- Sc7 Si3 in R-3, #148: r²SCAN energy of formation -0.62 eV/atom